formula; system; method; remark; result
non-crystalline Si3N4 with 4.3 surface NH2 and 4.3 surface NH per square nanometer; "reaction C5H7O2* + H2O → Hacac + OH* at a full inhibitor layer of acetylacetone (enol) (bound by Hacac + NH2* → C5H7O2* + NH3; 3.4 per nm²), 1.16 nm² cell"; rev-vdW-DF2//r2SCAN+rVV10; "r2SCAN+rVV10 missed its lab check on layers' densities and losses; a higher saddle may lie on the way; its edge-sharing tetrahedra may be unusually reactive; one patch of a glass that a learned potential made; the slab has a lower form"; "ΔE‡ (from the adsorbed state) 0.90 eV; ΔE‡ relative to the separated reactants 0.55 eV"
α-cristobalite SiO2(101) with 4.9 single silanols per nm²; etch step (*O)3Si(OH) + H2O(g) → (*O)2Si(OH)2 + *OH (H2O breaking the Si-O back bond, with a neighbouring group of the surface as the proton's relay), 1.63 nm² cell; rev-vdW-DF2//r2SCAN+rVV10; "r2SCAN+rVV10 missed its lab check on barriers; a higher saddle may lie on the way; a lower path may exist"; "intrinsic activation barrier (referenced to the adsorbed reactants) 2.29 eV; saddle-point energy relative to the separated-reactant asymptote 1.60 eV; back-reaction barrier 1.00 eV"
GaN(0001), with three Cl for every four top Ga atoms; etch step *GaCl2 + HF(g) → *GaCl2-F + H (on 1 N) (HF splitting its H-F bond), 1.05 nm² cell; r2SCAN+rVV10; "not checked against measurements; a barrierless path may exist; a higher saddle may lie on the way; the polar slab has an unscreened field; the saddle covers only a later part of the step"; "ΔE‡ relative to the adsorbed state 1.46 eV; saddle-point energy relative to the separated reactants 0.94 eV; effective activation energy E_a,eff (largest uphill climb from any state to a later one) 1.46 eV"
clean Si0.5Ge0.5(001)-(2×1) surface, pseudomorphically strained to Si (−2.0% strain); reaction SiH3CH3(g) → SiH2CH3* + H* (dissociative adsorption) at the two atoms of one dimer (bare Si and bare Si), 2.36 nm² cell; HSE06-D3(BJ)//r2SCAN+rVV10; "r2SCAN+rVV10 missed its lab check on barriers; one random arrangement of the alloy"; "transition-state energy relative to the adsorbed state 0.34 eV; ΔE_TS with reactants at infinite separation as reference -0.28 eV; reverse barrier height E_b,rev 2.09 eV; maximum uphill energy along the reaction pathway, from any state to any later one 0.34 eV"
non-crystalline silicon oxycarbide containing 9 atom % C but no H (simulation cell Si42C10O64); reaction Si-C + NH3 → Si-NH2 + H-C of one molecule with one Si-C bond, mean over 3 typical bonds; r2SCAN+rVV10; "barely checked against measurements; the glass is a bond-switching model; probably about 0.2 eV too low, to judge by coupled cluster on molecules; includes the molecule's move from another atom, where it may react more easily"; activation energy relative to the molecule's lowest-energy state next to the bond 2.61 eV
Si(100)-(2×1), with one Br on each dimer atom; etch step (*Si)2(*SiBr)SiBr + HF(g) → (*Si)2(*SiBr)SiF + HBr(g) (HF replacing Br), 1.18 nm² cell; r2SCAN+rVV10; this method missed its lab check on barriers; "intrinsic activation barrier (referenced to the adsorbed reactants) 1.15 eV; saddle-point energy relative to the separated-reactant asymptote 0.90 eV; E_a,rev (from adsorbed products) 1.28 eV; overall E_a (max. rise from any state to a later one, incl. desorption) 1.15 eV"
clean Mo(110); "reaction C5H5* → C5H4* + H* (ligand's decomposition on a metal; following CpH → C5H5* + H), 1.12 nm² cell"; rev-vdW-DF2//r2SCAN+rVV10; -; "activation energy 0.87 eV; reverse barrier height E_b,rev 0.86 eV"
otherwise H-passivated Ge(110) surface; reaction H2O(g) → OH* + H* (dissociative adsorption) at two bonded surface atoms (bare Ge and bare Ge), 1.36 nm² cell; r2SCAN+rVV10; this method missed its lab check on barriers; "transition-state energy relative to the adsorbed state 1.04 eV; ΔE_TS with reactants at infinite separation as reference 0.34 eV; reverse barrier height E_b,rev 1.79 eV"
otherwise H-covered 4H-SiC(000-1); reaction Al(CH3)3(g) → Al(CH3)2* + CH3* (dissociative adsorption) at two neighbouring top atoms (bare C and bare C), 0.98 nm² cell; r2SCAN+rVV10; "this method missed its lab check on barriers; a spin crossing wasn't calculated; no saddle was found; the barrier from the intact adsorbed state is unknown"; reaction barrier referenced to the starting point of the path 0.00 eV
bare InP (110) surface; "reaction AsH2C(CH3)3(g) → AsHC(CH3)3* + H* (dissociative adsorption; AsHC(CH3)3 goes to the In atom and H to the P atom) at two top atoms that surface each other across a trough (bare In and bare P), 1.47 nm² cell"; rev-vdW-DF2//r2SCAN+rVV10; r2SCAN+rVV10 missed its lab check on barriers; "transition-state energy above the adsorbed reactants 0.37 eV; saddle-point energy relative to the reactant asymptote -0.49 eV; energy barrier in the reverse direction 0.26 eV"
bare W(110); "reaction C2H5S* → C2H4 + SH* at a full inhibitor layer of diethyl sulfide (bound by Et2S → C2H5S* + C2H5*; 2.7 per nm²), 1.48 nm² cell"; r2SCAN+rVV10; "this method missed its lab check on layers' densities and losses; a higher saddle may lie on the way"; activation barrier 1.46 eV
clean Ru(0001); "reaction C5HF6O2* + H2 → Hhfac + H* at a full inhibitor layer of hexafluoroacetylacetone (enol) (bound by Hhfac → C5HO2F6* + ½ H2; 2.5 per nm²), 1.57 nm² cell"; rev-vdW-DF2//r2SCAN+rVV10; "r2SCAN+rVV10 missed its lab check on layers' densities and losses; the adsorbed molecule has a nearly broken bond"; ΔE‡ (from the adsorbed state) 0.47 eV
bare (010) surface of α-MoO3; ligand transfer O* + CF4 → O-CF3* + F*, which hands F to a top Mo atom (originally bonded to 6 O), 1.29 nm² cell; r2SCAN+rVV10; "not checked against measurements; the slab may be too thin"; "ΔE‡ relative to the adsorbed state 3.08 eV; saddle-point energy relative to the separated reactants 2.85 eV; transition-state energy relative to the final state, E_TS − E_FS 2.54 eV; effective activation energy E_a,eff (largest uphill climb from any state to a later one) 3.08 eV"
hydroxylated alpha-Al2O3 (0001) surface with 15.3 bridging OH groups per square nanometre; "reaction O-AlMe2* + H2O2 → O-AlMe(OMe)* + H2O (oxidant's insertion; following O-H* + AlMe3 → O-AlMe2* + CH4; the grafted Al is bonded to one O and one OH of the surface), 1.37 nm² cell"; RPBE//r2SCAN+rVV10; not checked against measurements; "transition-state energy relative to the adsorbed state 0.16 eV; ΔE_TS with reactants at infinite separation as reference 0.23 eV; E_a,rev (from adsorbed products) 4.16 eV; effective energy barrier including the desorption step (largest climb from any state to any later state) 0.30 eV"
bare amorphous HfO2; ligand transfer O* + Hacnac → O-H* + acnac* (acnac = 4-iminopent-2-en-2-olate), which hands acnac to a top Hf atom (originally bonded to 5 O), 1.19 nm² cell; HSE06-D3(BJ)//r2SCAN+rVV10; "not checked against measurements; one patch of a glass that a learned potential made"; "ΔE‡ relative to the adsorbed state 0.38 eV; saddle-point energy relative to the separated reactants -2.15 eV; transition-state energy relative to the final state, E_TS − E_FS 0.05 eV"
clean Cu(110); "reaction SiMe3(NMe2) → C5H14NSi* + H* (by C-H scission; SiMe3(NMe2) = (dimethylamino)trimethylsilane), 1.08 nm² cell"; r2SCAN+rVV10; this method missed its lab check on barriers; "ΔE‡ (from the adsorbed state) 0.98 eV; ΔE‡ relative to the separated reactants -0.31 eV"